{"formula": "monoclinic HfO2", "sg": "P21/c", "case": "F on O's site next to Y on Hf's site, charge -1, spin 1/2, on the O site with 3 Hf at a mean 2.08 Å, about C1 symmetry, nucleus: Hf with 7 O at 2.04 to 2.24 Å, 3.53 Å from the atom with the most spin", "xc": "r2SCAN on HSE06 geometries", "remark": "hardly checked against measurements for such a metal; the orbital term is left out, and may be large; the isotropic part lacks core polarization", "¹⁷⁷Hf isotropic hyperfine parameter a_iso [MHz]": 10.1, "¹⁷⁷Hf dipolar HFC A_dip (A∥ = A_iso + 2A_dip) [MHz]": -0.34}